LaBi3Al4O12 (space group Im-3m, No. 229); GGA-PBEsol; reciprocal of the direction-averaged inverse hole effective mass 1.208 m₀
Al4SbP3 (space group P-43m, No. 215); PBE+D3(BJ); reciprocal of the direction-averaged inverse hole effective mass 0.288 m₀; highest Γ-point phonon frequency of the simulation cell 413.3 1/cm; energy relative to the composition-weighted average of AlSb and AlP in their F-43m forms 63.92 meV per atom